Calculated properties

Compound; Symmetry; Case; Functional; Remark; Result
free-standing (001) slab of monoclinic (P21/c) HfO₂ with 6 cation layers; -; with 2 H2O taken up on each face per 26 Å² cell; r2SCAN+rVV10; this method missed its lab check; "surface energy (mean of both faces, relative to the crystal and free H2O at 0 K) 0.0 J/m2; ΔE_ads per H₂O vs. the bare slab (exothermic if negative) -1.702 eV"
free-standing (110) slab of monoclinic (P21/c) Hf₀.₅Zr₀.₅O₂ with 8 cation layers; -; Hf and Zr in alternate planes, with 4 H2O taken up on each face per 38 Å² cell; LDA on r2SCAN+rVV10 geometries; the same calculation in r2SCAN+rVV10 missed its lab check; "surface energy (mean of both faces, relative to the crystal and free H2O at 0 K) -1.1 J/m2; ΔE_ads per H₂O vs. the bare slab (exothermic if negative) -1.651 eV"
freestanding (110)-oriented ZrO₂ thin film 8 cation layers thick, cut from the ferroelectric orthorhombic Pca2_1 phase; -; polar axis c, at +1.5% biaxial strain, bare; r2SCAN+rVV10; not checked against measurements; "surface energy (mean of both faces, relative to the equally strained crystal) 1.8 J/m2; relative energy (unstrained monoclinic P21/c bulk taken as zero) 593.2 meV per cation; excess energy of the equally strained parent bulk over the zero-strain bulk monoclinic polymorph (P21/c) 53.7 meV per cation; size of the vacuum-level shift from one face to the other 0.00 eV"
free-standing (0001) film of 6 cation layers cut from layered hexagonal (P63/mmc) ZnO; -; indexed on a 3.4 × 3.4 × 4.4 Å cell, bare; r2SCAN on r2SCAN+rVV10 geometries; not checked against measurements; "surface energy (mean of both faces) 0.5 J/m2; energy above the bulk wurtzite phase (P63mc) 231.9 meV per cation; energy of the crystal that it was cut from relative to the bulk wurtzite (P63mc) phase 118.4 meV per cation; size of the vacuum-level shift from one face to the other 0.02 eV"
titanium monosilicide; No. 62; (201) surface plane, outer planes as cut: Si/TiSi/Ti/Ti at depths of 0.0/0.6/1.2/1.3 Å, axes: 6.5 × 3.6 × 5.0 Å; rev-vdW-DF2; not checked against measurements; surface energy 2.6 J/m2
a free-standing (100) film of 6 cation layers cut from brookite (Pbca) TiO2; -; indexed on a 9.2 × 5.4 × 5.1 Å cell, with 1 HCl taken up on each face per 28 Å² cell; LDA on r2SCAN+rVV10 geometries; not checked against measurements; "surface energy (mean of both faces, relative to the crystal and free HCl at 0 K) 0.3 J/m2; ΔE_ads per HCl vs. the bare slab (exothermic if negative) -1.547 eV"